Crystal & Symmetry & System & Functional & Remark & Result & experiment \\
\hline
GeSe & P6$_{3}$/mmc & - & LDA & doubtful: it includes the strain energy of another functional's geometry & ΔH$_{f}$ -0.14 eV per atom & GeSe (Pnma): formation enthalpy = -50.3 kJ/mol, or -0.261 eV/atom (298.15 K, fluorine combustion calorimetry) \\
In4Al2P3Sb3 & P3m1 & - & PET-OMat-S (machine-learned potential) & - & minimum optical phonon frequency ω$_{min}$ at the Γ point (imaginary modes negative) 27.32 1/cm & - \\
Li$_{3}$CrF$_{6}$ & P$\bar{4}$n2 & - & PBE+U & - & net spin moment 0.30 Bohr magnetons per atom & - \\
Au$_{4}$CuAgSn$_{6}$ & P3m1 & uniaxial strain ε = +1.5% along [0001] & PBEsol & doubtful & elastic strain energy 2.052 meV/atom & - \\
ReMn$_{9}$Ru$_{3}$B & P6$_{3}$/mmc & - & PBE & - & unit cell dimension a 7.508 angstrom; lattice parameter c 7.891 angstrom & - \\
SrCu2O2 & I41/amd & - & LDA & - & atomic volume 13.8 Å3/atom & - \\
Hf$_{2}$TiN$_{2}$O & I4/mmm & - & PBE & - & atomic volume 11.0 Å3/atom & - \\
TiNb$_{3}$O$_{8}$ & Immm & at 8 GPa & revPBE & - & N(E) within ~0.4 eV of E$_{F}$ 0.516 states/eV per atom & - \\